Computed values

Q: What does PBE+D3(BJ) give for 2H-cadmium diiodide?
A: The electron effective mass is 0.45 m0.

Q: What does DFT (r2SCAN) give for YScIn2N4 (Pmm2)?
A: The electron effective mass is 0.24 m0.

Q: What does DFT (PBEsol) give for TiSn3S7Se (Cm)?
A: The electron effective mass is 0.83 m0.

Q: What does DFT (LDA) give for a 2D sheet of PbSnO2 (P4mm) (2L)?
A: The electron effective mass is 0.39 m0.

Q: What does r2SCAN+SOC give for BaAg2TiS4 (I222)?
A: The electron effective mass is 0.72 m0.

Q: What does DFT (r2SCAN) give for NaLaZr2O6 (Imm2)?
A: The electron effective mass is 1.01 m0.

Q: What does DFT (PBEsol) give for Si5C3Ge2 (C2) (remark: doubtful)?
A: The electron effective mass is 0.25 m0.

Task: estimate the PBEsol+D3 result for CdHgZn2Se2S2 (Pm).
Answer: electron effective mass 0.06 m0

Task: estimate the DFT (LDA) result for Cs2AgAuI3Cl3 (Fmm2).
Answer: electron effective mass 0.54 m0

Q: What does r2SCAN+rVV10 give for TaVMoWO11 (R3m)?
A: The electron effective mass is 0.87 m0.

Task: estimate the DFT (r2SCAN) result for lithium selenate (Cmcm).
Answer: electron effective mass 0.72 m0

Task: estimate the DFT (PBE) result for Al8P4Sb3As (R3m).
Answer: electron effective mass 0.25 m0

Q: What does revPBE give for NaLiCu2Hf4Se10 (Amm2) (remark: doubtful)?
A: The electron effective mass is 0.55 m0.

Q: What does r2SCAN+D3(BJ)-ATM give for Cs6InAs3 (P21/m)?
A: The electron effective mass is 0.25 m0.

Q: What does DFT (LDA) give for Sn2PtSSe5 (Cm) (remark: doubtful)?
A: The electron effective mass is 0.42 m0.

Task: estimate the rev-vdW-DF2 result for Ni2Cl3Br (C2/m) (remark: doubtful).
Answer: electron effective mass 1.17 m0

Task: estimate the DFT (PBEsol) result for Si2Sb3AsO14 (P3).
Answer: electron effective mass 0.45 m0

Task: estimate the DFT (PBEsol) result for Rb2CdI4 (I4/mmm).
Answer: electron effective mass 0.46 m0

Q: What does DFT (PBEsol) give for CsRbCd2Br6 (Fm-3m)?
A: The electron effective mass is 0.14 m0.

Task: estimate the DFT (PBE) result for Hf2TiSi3O12 (P2).
Answer: electron effective mass 2.58 m0

Task: estimate the r2SCAN+D4 result for delta-gallium monoselenide (P63mc).
Answer: electron effective mass 0.13 m0
In experiments on GaSe (phase not stated), the electron mass is 0.3 m_e (along c, direct-gap conduction band minimum).

Q: What does PBE+D3(BJ) give for selenium monosulfide (P2) (remark: doubtful)?
A: The electron effective mass is 0.32 m0.

Task: estimate the DFT (PBEsol) result for Sn6SiGeO16 (Immm).
Answer: electron effective mass 0.20 m0

Q: What does DFT (PBE) give for sodium chromate(VI) (Cmcm) (remark: doubtful)?
A: The electron effective mass is 4.04 m0.